Simulation summary

Q: What does r²SCAN+rVV10 give for the reaction TaCl5 → TaCl4* + Cl* at a full inhibitor layer of (dimethylamino)trimethylsilane (bound by SiMe3(NMe2) → SiC5H14N* + ½ H2; 2.0 per nm²) on clean Mo(110) (1.54 nm² cell) (remark: not checked against measurements; the inhibitors move aside, over an unknown barrier)?
A: The reaction energy (from the separated reactants to the adsorbed products) is -4.27 eV.

Task: estimate the rev-vdW-DF2 result for the carbon-depositing step CH2C* → CH2* + C* on the (0001) face of ruthenium (remark: not checked against measurements).
Answer: reaction energy (each species adsorbed separately) 0.19 eV